Calculated properties

| Crystal | Symmetry | System | Method | Remark | Result |
|---|---|---|---|---|---|
| O at the Σ3 (111) symmetric tilt boundary about [1-10] in bcc W | - | solute in interstitial positions, 2.87 per nm² of boundary area | LAK + Landauer transport | the same calculation in r2SCAN missed its lab check on pure metals' clean boundaries; the functionals differ widely on the added resistance; may not be converged | ΔRA relative to the clean boundary -0.19 fΩ m²; specific resistance 1.49 fΩ m²; R̄ 52.3 %; Landauer conductance per unit cross-sectional area 0.3516 ×10¹⁵ S/m² |
| initially bare amorphous InGaZnO4, after replacing 0.9 O per nm² by 2 F each | - | 1.16 nm² cell | HSE06//r2SCAN+rVV10 | one patch of a glass that a learned potential made | modification-induced vacuum level shift, measured against the potential deep inside the slab -0.43 eV |
| amorphous mixed oxide of indium, gallium and zinc in the atomic proportions 2:1:1 | - | In atom (bonded to 4 O; to 5 O without the defect; 3.45 Å from the defect) at an O vacancy holding two H (charge 0; as two H on metals; the missing O was bonded to 2 Ga and 1 Zn; nearest metals Ga at 1.9 Å, Zn at 1.9 Å, Ga at 2.2 Å, Ga at 2.8 Å and In at 3.6 Å) | HSE06 on r2SCAN geometries | such values missed their lab check, which had only other elements; a learned potential made the glass; includes a lasting rearrangement of the glass | ¹¹⁵In C_Q -234 MHz |
| rearranged form of amorphous SiO2 with free OH | - | 1.45 nm² surface cell | HSE06//r2SCAN+rVV10 | one patch of a glass that a learned potential made | highest occupied energy level in the top half of the slab with respect to vacuum -9.20 eV; lowest unoccupied state in the upper half of the slab, referenced to the vacuum level -1.76 eV |
| the reaction BBB* → B2* + B* on Al/Ni-terminated NiAl(110) | - | - | harmonic transition-state theory on r2SCAN+rVV10//rev-vdW-DF2 | the same calculation in rev-vdW-DF2 missed its lab check on barriers; the saddle has no imaginary mode on a rigid slab; the surface itself rearranges | log10 k_fwd (s⁻¹) at 200 °C 0.6; log10 k_fwd (s⁻¹) at 300 °C 2.7; log10 k_fwd (s⁻¹) at 400 °C 4.2 |
| 4H-SiC | P63mc | complex formed by phosphorus incorporated on the carbon sublattice and a missing carbon atom (P_{C}–v_{C}), 4H polytype, charge +2, spin 1/2, on the quasi-cubic site of C and the quasi-cubic site of C, about C1 symmetry, nucleus: C with 4 Si at 1.85 to 1.90 Å, 3.68 Å from the atom with the most spin, mean of 2 alike | r2SCAN on HSE06 geometries | in a test radical the isotropic part was over 25% off the all-electron value | isotropic ¹³C hyperfine coupling constant 17.1 MHz; dipolar ¹³C hyperfine coupling constant T (A∥ = a_iso + 2T) 2.97 MHz |
| bare copper(111) versus amorphous SiO2, OH coverage 4.1 nm⁻² | - | initial uptake of (cyclopentadienyl)tris(dimethylamido)hafnium after the inhibitor hexafluoroacetylacetone (enol) (100 Pa; a full layer wherever it stays), precursor pressure of 10 Pa | transition-state theory on optB88-vdW//r2SCAN+rVV10 (no better than guessing on published processes) | r2SCAN+rVV10 missed its lab check on sticking probabilities; first steps on ideal surfaces, not a film's selectivity; one patch of a glass that a learned potential made; the slab has a lower form; this approach missed its lab check on selectivity; uptake on Cu(111) is rough | log10 of the ratio of the uptake rate on Cu(111) to that on SiO2 at 150 °C -11.8; log10 of the ratio of the uptake rate on Cu(111) to that on SiO2 at 250 °C -0.8; log10 of the ratio of the uptake rate on Cu(111) to that on SiO2 at 350 °C -1.6 |
| an isolated pair of neutral Ni and Cd atoms | - | lowest electronic state found, spin-unrestricted | scalar-relativistic r2SCAN | - | ⟨S²⟩ value at R = 2.2 Å 2.03; ⟨S²⟩ value at R = 2.4 Å 2.03 |
| monoclinic HfO2 | P21/c | Os on Hf's site, net spin 2 μB at charge +2 and 3 μB at charge +1 | hybrid DFT (HSE06) | a lower electronic state was found; the carrier changes its orbital on the way; the host also self-traps holes; such barriers missed their lab check, and real ones can be far lower | Marcus barrier height for hole trapping at the defect with charge +1 0.01 eV |
| the reaction SiFN(CH3)2* → SiN(CH3)2* + F* on Si-terminated MnP-type RhSi(011) (axes b < a < c) | - | - | rev-vdW-DF2 | this method missed its lab check | reaction barrier measured from the adsorbed reactant 0.88 eV |
| gaseous Sn(nBu)Cl | - | name: butylchlorotin | ωB97M-V//ωB97X-D3(BJ) | not checked against measurements | EA_ad 1.20 eV |
| Pca2₁ Hf0.5Zr0.5O2 with 6.25% Ga on cation sites, compensated by vacancies on 1.56% of O sites | - | (001) film, -1% biaxial strain, Hf15Zr15Ga2O63 SQS cell, single domain, axis 1 = long axis, axis 3 ∥ P (fluorite reference) | r2SCAN+rVV10 | not checked against measurements | second-order elastic constant C11 381 GPa; second-order elastic constant C22 403 GPa; second-order elastic constant C33 414 GPa; second-order elastic constant C23 143 GPa; second-order elastic constant C13 116 GPa; second-order elastic constant C12 165 GPa |
| α-Al2O3 | - | missing aluminum atom (v_{Al}), charge +3, spin 2, about C1 symmetry, nucleus: O with 4 Al at 1.88 to 2.03 Å, 2.47 Å from the atom with the most spin | hybrid DFT (HSE06) | a lower, rearranged state exists; the state is in doubt; the ground state is unsure | oxygen-17 hyperfine interaction tensor eigenvalue closest to zero 1.23 MHz; oxygen-17 hyperfine interaction tensor eigenvalue with the middle absolute value 1.26 MHz; largest-magnitude principal value of the ¹⁷O hyperfine tensor -20.1 MHz; core contribution to the ¹⁷O Fermi contact term 5.91 MHz |
| gas-phase dissociative ionization e⁻ + GeMe3 → GeMe2⁺ + CH3 + 2 e⁻ | - | - | ωB97M-V//ωB97X-D3(BJ) | not checked against measurements | thermodynamic threshold (T = 0 K) 9.85 eV |
| clean (100) surface of TiN | - | reaction Mo(MeCp)(CO)2(NO) → O* + C8H7MoNO2* (Mo(MeCp)(CO)2(NO) = dicarbonyl(methylcyclopentadienyl)(nitrosyl)molybdenum), surface cell area 1.16 nm², p = 10 Pa | transition-state theory on rev-vdW-DF2//r2SCAN+rVV10 | this method missed its lab check on sticking probabilities | Arrhenius activation energy of the reaction from the adsorbed state at 250 °C 0.50 eV; log k (base 10, k in s⁻¹) for the surface reaction from the adsorbed state at 250 °C 8.4; log10(k_rev/s⁻¹) at 250 °C -4.1; log10 of the probability of reaction per gas-surface collision at 250 °C 0.0 |
| gas-phase formation of TiF3I and SiH2FI from TiF4 and SiH2I2 via ligand exchange | - | - | ωB97X-D3(BJ) | - | Ti–F interatomic distance for the bond that reacts in the first reactant 1.74 angstrom; Mayer bond index for the Ti-F bond that reacts in the first reactant 0.98; net charge on the Ti atom in reactant 1 by Hirshfeld partitioning 0.84 e; length of the silicon–iodine bond that reacts in the second reactant 2.41 angstrom; Si–I Mayer bond order in the second reactant (reacting bond) 1.18; Hirshfeld charge at the Si center of the second reactant 0.24 e |
| 4-layer WSe2 with AbA BcB CaC AbA stacking | - | registry given bottom first, anions in caps, symmetric dual-gate FET doping, electronic T = 300 K, frozen ions | r2SCAN+rVV10 | not checked against measurements | proportion of carriers residing in layer 1 from the bottom for a total sheet hole density of 3×10¹³ cm⁻² 0.15; proportion of carriers residing in layer 2 from the bottom for a total sheet hole density of 3×10¹³ cm⁻² 0.27; proportion of carriers residing in layer 3 from the bottom for a total sheet hole density of 3×10¹³ cm⁻² 0.32; proportion of carriers residing in layer 4 from the bottom for a total sheet hole density of 3×10¹³ cm⁻² 0.26; proportion of carriers residing in layer 1 from the bottom for a total sheet hole density of 1×10¹³ cm⁻² 0.07; proportion of carriers residing in layer 2 from the bottom for a total sheet hole density of 1×10¹³ cm⁻² 0.29 |
| bare C54 TiSi2(001) surface | - | reaction Hf(NMe2)4 → C8H23HfN4* + H* (by C-H scission; Hf(NMe2)4 = tetrakis(dimethylamido)hafnium) at a full inhibitor layer of (dimethylamino)trimethylsilane (bound by SiMe3(NMe2) → SiC3H9* + C2H6N*; 1.3 per nm²), 1.57 nm² supercell | r2SCAN+rVV10 | not checked against measurements; the slab has a lower form | TS energy relative to separated reactants 0.37 eV; reaction barrier from the adsorbed state 1.09 eV; transition-state destabilization by the inhibitor (positive if raised), inhibited minus uninhibited surface at their respective best sites 2.83 eV; adsorbed-product state energy with respect to the isolated reactants -0.12 eV |
| Al(111) slab, initially bare, with I surface coverage of 10.9 atoms per square nanometre | - | reaction 1/2 I2(g) → I(surface), 0.83 nm² surface cell | r2SCAN+rVV10 | this method missed its lab check; a rebuilt layer, which a real surface needn't reach | mean reaction energy between zero coverage and this coverage -1.23 eV; average reaction energy from 7.3 per nm² to this coverage -0.90 eV |
| clean (110) facet of Mo | - | Mo(CO)6 adsorbed on a full inhibitor layer of HCOOH (bound by HCOOH → CHO2* + ½ H2; 7.2 per nm²), 1.54 nm² supercell | r2SCAN+rVV10 | - | shortest C–H distance between the molecule and an inhibitor (C in the molecule, H in the inhibitor) 2.56 angstrom; vertical distance of the precursor's Mo above the undisturbed layer's highest heavy atom 4.2 angstrom; net QTAIM (Bader) charge of the adsorbed species -0.02 e |
| gas-phase dissociative ionization e⁻ + NEtMe → NEt + CH3⁺ + 2 e⁻ | - | parent molecule: ethylmethylaminyl radical | ωB97M-V//ωB97X-D3(BJ) | not checked against measurements | thermodynamic threshold (T = 0 K) 12.88 eV |
| gas-phase dissociation Mo(EtCp)⁺ (rearranged) → Mo + EtCp⁺ | - | - | ωB97M-V//ωB97X-D3(BJ) | not checked against measurements; a ground state's spin is unsure | energy change on dissociation at 0 K 4.69 eV |
| Cl-terminated Si(100)-(2×1) (one Cl per dimer atom) | - | Br atom (in Br3Hf; bonded to Hf; one of 3 alike) of reacted HfBr4 (split into Br3ClHf (with Cl from the slab, with no bond to the surface) and Br (on Si)), coverage = 0.85/nm2 | r2SCAN on r2SCAN+rVV10 geometries | other products may be lower | ground-state partial charge on Br from Bader analysis -0.54 e; net Bader charge of the core-ionized bromine atom, core-hole charge included 0.16 e; screening electrons gained by the adsorbate with the core hole (Bader count, which overstates charge transfer) 0.16 |
| SiH4 adsorbed on Ni-terminated δ-Ni2Si(100) (axes b < a < c) | - | - | optB88-vdW//rev-vdW-DF2 | the same calculation in rev-vdW-DF2 missed its lab check | adsorption energy ΔE_ads (exothermic negative) -1.55 eV |